Within r2SCAN, tetragonal BaOs2P2 [I4/mmm] is found to have an average imaginary part of the interband relative permittivity (800–2500 nm) of 12.